Calculated properties

Within r2SCAN+U, the (001) surface of MnNbO4 in C2/m (ending in O over O and MnO, from the bulk band edges) is found to have an E_vac − E_VBM of 5.93 eV.
Within r2SCAN with HSE06 band edges, a Mg_Cu center in Cu2AgPSe4 in #121 (in the growth that favours it most) (remark: further charges may be stable) is found to have a formation energy for E_F in the middle of the band gap of 1.09 eV.
O on F's site in SrZnPF in P4/nmm was studied in r2SCAN with HSE06 band edges, where its (0/1-) level relative to the valence band maximum equals 0.05 eV and its (0/1-) level's depth below the conduction band minimum equals 1.66 eV.
Within hybrid DFT (HSE06), a K2CdSbS4H(011) slab in #2 (top layer K, then SH and S, from the bulk band edges) is found to have an electron affinity χ of 1.22 eV.
A neutral Va_Sn center in Sn5Te6 in #166 (site 3a at 0 0 0, Sn-rich) was studied in r2SCAN+rVV10, where its ΔE_f without atomic relaxation equals 1.08 eV.
Within hybrid DFT (HSE06), an IrInSe3(2-1-16) slab in #148 (top layer Se, then Se and In2Ir2Se2, from the bulk band edges) is found to have an E_vac − E_VBM of 5.71 eV.
Within r2SCAN+rVV10 with HSE06 band edges, a Va_Se center in 1T-SnSe2 (remark: further charges may be stable) is found to have a (2+/1+) level relative to the valence band maximum of 0.81 eV, a (2+/1+) level's depth below the conduction band minimum of 0.49 eV, a (1+/0) level relative to the valence band maximum of 0.85 eV and a (1+/0) level's depth below the conduction band minimum of 0.45 eV.
a half-Heusler SnPtTh(100) slab (top layer Pt, then ThSn) was studied in DFT (r2SCAN), where its E_vac − E_F equals 3.94 eV.